BP (F-43m) with Te on 1.56% of the P sites (6.7×10²⁰ cm⁻³), periodic array of neutral dopants, at the undoped r2SCAN lattice, no spin-orbit coupling
functional: TASK on r²SCAN geometries
remark: the same calculation in HSE06 missed its lab check
calculated doping-induced band gap change between the host-like band edges: -0.036 eV

InGaZnO4 (space group R3m) with 4% Hf substitution on the In sublattice (4.9×10²⁰ cm⁻³), Ga and Zn separated into different layers, periodic neutral dopants, undoped r2SCAN lattice parameters, site sym. 3m, w/o SOC
functional: r²SCAN
remark: the same calculation in HSE06 missed its lab check; another form is close in energy, and other methods may prefer it
calculated doping-induced band gap change between the host-like band edges: 0.015 eV

GaAlAs2 (P-4m2) with Mg on 3.12% of the Ga sites (3.4×10²⁰ cm⁻³), ordered alloy, periodic array of neutral dopants, at the undoped r2SCAN lattice, no spin-orbit coupling
functional: TASK on r²SCAN geometries
remark: the same calculation in HSE06 missed its lab check
calculated doping-induced band gap change between the host-like band edges: 0.011 eV

BAs (F-43m) with Te on 1.56% of the As sites (5.7×10²⁰ cm⁻³), periodic array of neutral dopants, at the undoped r2SCAN lattice, no spin-orbit coupling
functional: LAK on r²SCAN geometries
remark: the same calculation in HSE06 missed its lab check
calculated doping-induced band gap change between the host-like band edges: -0.035 eV

Sc-substituted GaSb (F-43m, 3.12% Sc occupancy on the Ga site, 5.5×10²⁰ cm⁻³), periodic doping, neutral charge state, lattice vectors held at pristine r2SCAN+rVV10 values, SOC off
functional: r²SCAN
remark: the same calculation in HSE06 missed its lab check
calculated doping-induced band gap change between the host-like band edges: 0.130 eV

cubic In2O3 (space group Ia-3) in which I replaces 2.08% of the O atoms (9.5×10²⁰ cm⁻³), periodically doped with neutral impurities, r2SCAN cell parameters from before doping, excluding SOC
functional: TASK on r²SCAN geometries
remark: the same calculation in HSE06 missed its lab check
calculated doping-induced band gap change between the host-like band edges: 0.001 eV

rutile GeO2 (P42/mnm) doped with Si on 4.17% of the Ge sites (1.5×10²¹ cm⁻³), periodically doped with neutral impurities, r2SCAN cell parameters from before doping, excluding SOC
functional: HSE06 on r²SCAN geometries
remark: this method missed its lab check
calculated doping-induced band gap change between the host-like band edges: -0.003 eV

BP (F-43m) with Si on 1.56% of the P sites (6.7×10²⁰ cm⁻³), periodic array of neutral dopants, at the undoped r2SCAN lattice, no spin-orbit coupling
functional: LAK on r²SCAN geometries
remark: the same calculation in HSE06 missed its lab check
calculated doping-induced band gap change between the host-like band edges: -0.077 eV

V-substituted InGaZnO4 (R3m, 11.1% of the Zn sublattice, 1.4×10²¹ cm⁻³), gallium and zinc occupying different crystal layers, neutral dopant superlattice, r2SCAN cell parameters of the undoped host, SOC excluded
functional: r²SCAN
remark: the same calculation in HSE06 missed its lab check
calculated doping-induced band gap change between the host-like band edges: 0.187 eV

InAlP2:Sn (P-4m2, 12.5% of In sites, [Sn] = 1.4×10²¹ cm⁻³), ordered alloy, periodically repeated neutral dopants, lattice constants fixed at the undoped r2SCAN values, no SOC
functional: r²SCAN
remark: the same calculation in HSE06 missed its lab check
calculated doping-induced band gap change between the host-like band edges: -0.054 eV

rutile GeO2 (P42/mnm) with Hf on 2.08% of the Ge sites (7.5×10²⁰ cm⁻³), periodic array of neutral dopants, at the undoped r2SCAN lattice, no spin-orbit coupling
functional: r²SCAN
remark: the same calculation in HSE06 missed its lab check
calculated doping-induced band gap change between the host-like band edges: 0.109 eV

InAlP2:Be (P-4m2, 12.5% of Al sites, [Be] = 1.4×10²¹ cm⁻³), ordered alloy, periodically repeated neutral dopants, lattice constants fixed at the undoped r2SCAN values, no SOC
functional: TASK on r²SCAN geometries
remark: the same calculation in HSE06 missed its lab check; the band edge that is followed isn't the host's outermost in this method
calculated doping-induced band gap change between the host-like band edges: -0.009 eV

Cl-substituted CdTe (F-43m, 6.25% Cl occupancy on the Te site, 9.0×10²⁰ cm⁻³), periodic doping, neutral charge state, lattice vectors held at pristine r2SCAN+rVV10 values, SOC off
functional: r²SCAN
remark: the same calculation in HSE06 missed its lab check
calculated doping-induced band gap change between the host-like band edges: -0.143 eV

Y-substituted InAs (F-43m, 1.56% Y occupancy on the In site, 2.8×10²⁰ cm⁻³), periodic doping, neutral charge state, lattice vectors held at pristine r2SCAN+rVV10 values, SOC off
functional: r²SCAN
remark: the same calculation in HSE06 missed its lab check
calculated doping-induced band gap change between the host-like band edges: 0.075 eV

Sb-substituted ZnTe (F-43m, 3.12% Sb occupancy on the Te site, 5.6×10²⁰ cm⁻³), periodic doping, neutral charge state, lattice vectors held at pristine r2SCAN+rVV10 values, SOC off
functional: r²SCAN
remark: the same calculation in HSE06 missed its lab check
calculated doping-induced band gap change between the host-like band edges: -0.089 eV

rutile GeO2 (P42/mnm) doped with Sb on 4.17% of the Ge sites (1.5×10²¹ cm⁻³), periodically doped with neutral impurities, r2SCAN cell parameters from before doping, excluding SOC
functional: LAK on r²SCAN geometries
remark: the same calculation in HSE06 missed its lab check
calculated doping-induced band gap change between the host-like band edges: -0.044 eV